First-principles data

PdAu$_2$Al$_6$(100) slab [#71], thickness t = 6.3 Å / r²SCAN / mean distance to the nearest neighbour: 2.543 Å / distance between the film's outermost nuclei: 4.210 Å / shortest distance between two atoms: 2.508 Å
Fe$_5$Co$_2$Pt$_2$Ni(110) slab [#99], thickness t = 5.7 Å / HSE (remark: doubtful: it includes the strain energy of another functional's geometry) / surface energy: 2.17 J/m2
Ca$_3$Cu$_2$Ni$_2$As$_4$ [#164], neutral Vac$_{\mathrm{Ni}}$, supercell of 33 atoms / r²SCAN / density of states within about 0.4 eV of the Fermi level: 0.389 states/eV per atom
MnFeCo4Ni4 [Pmm2] / HISS (remark: doubtful: the cell isn't fully relaxed) / volume: 12.5 Å³/atom
Zr2Ag2In3Sn [Fmmm] / HSE / transverse speed of sound in a polycrystal: 2.386 km/s / elastic Debye temperature: 287.7 K
ordered In$_{0.25}$Ga$_{0.75}$Sb [#6], Sn$_{\mathrm{Ga}}$ (site 2 of 3), 1 out of 12 / r²SCAN / calculated gap between filled and empty levels: 0.000 eV
Hf3TiO8 [Immm] / SevenNet-l3i5 (machine-learned potential) / elastic Debye temperature: 497.2 K
MgMo4Ir5 [P4/mmm], (110) surface, 7.8 Å film / GGA-PBEsol (remark: doubtful) / density of states within about 0.2 eV of the Fermi level: 0.907 states/eV per atom